O at the site of a nitrogen dangling bond with two Ga neighbours and one Al neighbour, near a Si$_{3}$N$_{4}$–polar Al$_{0.25}$Ga$_{0.75}$N interface, Si$_{3}$N$_{4}$/Al$_{0.25}$Ga$_{0.75}$N interface 2, nitrogen-polar (000$\bar{1}$) orientation of the Al$_{0.25}$Ga$_{0.75}$N, 1.1 Å into the Al$_{0.25}$Ga$_{0.75}$N
functional: DFT-HSE06
remark: one site in one model
total spin moment in charge state 0: 0.00 μB
shortest interatomic distance from the O atom to a bonded neighbour, Al, charge state 0: 1.818 Å
q$_{IAO}$(O), charge state 0: -0.80 e

interstitial-type O defect near the boundary of non-crystalline Al$_{2}$O$_{3}$ on non-crystalline SiO$_{2}$, 5.5 Å from interface 1 in a-SiO$_{2}$, bonded to 2 Si for q = +1 and to 2 Si for q = -2
functional: DFT-HSE06
remark: one site in one model; the defect moves or rebonds away from this site; its depth differs with its charge
total spin moment in charge state -1: 1 μB
shortest interatomic distance from the O atom to a bonded neighbour, Si, charge state -1: 1.594 Å
q$_{IAO}$(O), charge state -1: -0.92 e
peak single-atom spin from Hirshfeld population analysis, on O, in the -1 charge state: 0.58 μB